{"formula": "CaRuIr2Ga4", "sg": "R-3m", "xc": "r2SCAN meta-GGA", "interband ε2 at 3 eV": 13, "interband ε2 at 5 eV": 5.5}
{"formula": "AuZr₂Mg", "sg": "P4mm, No. 99", "xc": "r2SCAN meta-GGA", "interband ε2 at 3 eV": 13, "interband ε2 at 5 eV": 6.6}